Computed values

Q: What does r2SCAN ΔSCF on r2SCAN+rVV10 geometries give for a surface O atom (bonded to O and 3 Hf; 4.6 Å below the adsorbate-free surface's top heavy atom; one of 2 alike) beside reacted ClF3 (split into ClF (with no bond to the surface) and 2 × F (on Hf)) on amorphous HfO2 with 6.7 OH groups/nm² (θ = 0.84 nm⁻²) (remark: its lab check passed, but had no case like this; one small patch, and a learned potential made the glass; other products may be lower; less sure, as electrons probably drifted into a level that the hole pulls down)?
A: The O 1s XPS peak position on a binding-energy scale zeroed at the adsorbate-free surface's vacuum level and calibrated with one measured line is 536.69 eV, the XPS chemical shift of O 1s from the substrate component is 2.34 eV and the final-state relaxation term in BE(O 1s) − BE(substrate O 1s) is 0.05 eV.

Task: estimate the HSE06 ΔSCF on r2SCAN+rVV10 geometries result for an O atom (in C6H20HfLaN3O2; bonded to Hf and La) of the adsorbed product of the step La-O-H* + Hf(NMe2)4 → La-O-Hf(NMe2)3* + HNMe2 (earlier: LaCp3 binds at O-H and loses Cp as CpH, then H2O replaces the grafted group's Cp with OH, releasing CpH (twice)) on α-cristobalite SiO2(101) with 4.9 Q³ silanols/nm² (θ = 0.61 nm⁻²) (remark: its lab check passed, but had no case like this; the product may have lower forms).
Answer: O 1s XPS peak position on a binding-energy scale zeroed at the adsorbate-free surface's vacuum level and calibrated with one measured line 534.80 eV and XPS chemical shift of O 1s from the substrate component -3.15 eV

Task: estimate the PBEsol ΔSCF on r2SCAN+rVV10 geometries result for a surface O atom (bonded to 3 Al; accepting an H bond from O; 2.9 Å below the adsorbate-free surface's top heavy atom) beside intact adsorbed SiCl2 on amorphous Al2O3 with 7.2 OH groups/nm² (θ = 0.90 nm⁻²) (remark: its lab check passed, but had no case like this; one small patch, and a learned potential made the glass; the surface is metastable, as it has a lower form; at best metastable, as a reacted form is lower; a bond of the surface opens).
Answer: O 1s XPS peak position on a binding-energy scale zeroed at the adsorbate-free surface's vacuum level and calibrated with one measured line 535.99 eV and XPS chemical shift of O 1s from the substrate component -0.05 eV